Calculated properties

compound  case  method  remark  solute segregation energy to the lowest-energy site from a substitutional site in bulk Ag (negative if bound) [eV]
Ga at the fcc Ag Σ9 (221)[1-10] symmetric tilt GB  areal solute density 1/0.76 nm⁻²  r2SCAN  this method missed its lab check  -0.20